Tersoff (force field) predicts that trigonal Si5C (P3m1, #156) (+1.6% biaxial strain in the (0001) plane, other dimensions held) has a minimum optical phonon frequency ω_min at the Γ point (imaginary modes negative) of 133.0 cm^-1.